We ran r2SCAN+rVV10 on tetragonal AgCuMgGeTe₄(1 0 1) surface [No. 82] and found that its E_surf is 0.48 J/m2. We ran r2SCAN+rVV10 on the (11-21) surface of Te3S [P3121] and found that its E_surf is 0.30 J/m2.